[r2SCAN+rVV10] Cl7IrNa3 (No. 8): m*_DOS (electrons) = 3.4 mₑ, effective conduction band density of states (300 K) = 1.6e+20 cm⁻³, spacing of the two lowest conduction bands in the spin channel of the CBM = 2.38 eV, spin splitting between the conduction band edges = 2.26 eV, effective hole mass = 3.7 mₑ, density of states effective mass of holes = 2.2 mₑ
[r2SCAN+rVV10] Po3Ra2 (No. 2): m*_DOS (electrons) = 0.57 mₑ, effective conduction band density of states (300 K) = 1.1e+19 cm⁻³, energy separation to the next conduction band = 1.11 eV, effective hole mass = 0.60 mₑ, density of states effective mass of holes = 1.3 mₑ, valence band effective density of states Nv at 300 K = 3.8e+19 cm⁻³
[r2SCAN+rVV10] C12H28O4P2Se4 (No. 2): m*_DOS (electrons) = 16 mₑ, effective conduction band density of states (300 K) = 1.6e+21 cm⁻³, energy separation to the next conduction band = 1.10 eV, effective hole mass = 25 mₑ, density of states effective mass of holes = 11 mₑ, valence band effective density of states Nv at 300 K = 9.6e+20 cm⁻³
[r2SCAN+rVV10] Mg3BiSb (P-1): m*_DOS (electrons) = 0.83 mₑ, effective conduction band density of states (300 K) = 1.9e+19 cm⁻³, energy separation to the next conduction band = 0.07 eV, effective hole mass = 0.50 mₑ, density of states effective mass of holes = 1.3 mₑ, valence band effective density of states Nv at 300 K = 3.8e+19 cm⁻³
[r²SCAN] NbO(AsO4) (Pna21): m*_DOS (electrons) = 5.4 mₑ, effective conduction band density of states (300 K) = 3.2e+20 cm⁻³, energy separation to the next conduction band = 0.00 eV, effective hole mass = 8.2 mₑ, density of states effective mass of holes = 9.8 mₑ, valence band effective density of states Nv at 300 K = 7.7e+20 cm⁻³
[r²SCAN] RbSeO2Cl (P21/m): m*_DOS (electrons) = 3.4 mₑ, effective conduction band density of states (300 K) = 1.6e+20 cm⁻³, energy separation to the next conduction band = 0.01 eV, effective hole mass = 1.1 mₑ, density of states effective mass of holes = 4.1 mₑ, valence band effective density of states Nv at 300 K = 2.1e+20 cm⁻³
[r2SCAN+U] As3O9V (No. 9): m*_DOS (electrons) = 14 mₑ, effective conduction band density of states (300 K) = 1.4e+21 cm⁻³, spacing of the two lowest conduction bands in the spin channel of the CBM = 0.22 eV, effective hole mass = 29 mₑ, density of states effective mass of holes = 13 mₑ, valence band effective density of states Nv at 300 K = 1.2e+21 cm⁻³
[r2SCAN+rVV10] Br9CsK2Sb2 (No. 164): m*_DOS (electrons) = 1.5 mₑ, effective conduction band density of states (300 K) = 4.4e+19 cm⁻³, energy separation to the next conduction band = 0.10 eV, effective hole mass = 0.74 mₑ, density of states effective mass of holes = 1.4 mₑ, valence band effective density of states Nv at 300 K = 4e+19 cm⁻³
[r²SCAN] PbTiO3 (lead titanium oxide) (No. 13): m*_DOS (electrons) = 1.4 mₑ, effective conduction band density of states (300 K) = 4.3e+19 cm⁻³, energy separation to the next conduction band = 0.29 eV, effective hole mass = 1.2 mₑ, density of states effective mass of holes = 1.4 mₑ, valence band effective density of states Nv at 300 K = 4.3e+19 cm⁻³
[r2SCAN+rVV10] Ag2CdSSnTe3 (No. 8): m*_DOS (electrons) = 0.081 mₑ, effective conduction band density of states (300 K) = 5.8e+17 cm⁻³, energy separation to the next conduction band = 1.61 eV, effective hole mass = 0.41 mₑ, density of states effective mass of holes = 1.0 mₑ, valence band effective density of states Nv at 300 K = 2.5e+19 cm⁻³
[r²SCAN] Ca4N4Ti (No. 2): m*_DOS (electrons) = 0.58 mₑ, effective conduction band density of states (300 K) = 1.1e+19 cm⁻³, energy separation to the next conduction band = 0.32 eV, effective hole mass = 1.9 mₑ, density of states effective mass of holes = 2.9 mₑ, valence band effective density of states Nv at 300 K = 1.3e+20 cm⁻³
[r²SCAN] MnNa2NpS4 (No. 10): m*_DOS (electrons) = 5.5 mₑ, effective conduction band density of states (300 K) = 3.2e+20 cm⁻³, spacing of the two lowest conduction bands in the spin channel of the CBM = 0.02 eV, effective hole mass = 1.6 mₑ, density of states effective mass of holes = 3.5 mₑ, valence band effective density of states Nv at 300 K = 1.6e+20 cm⁻³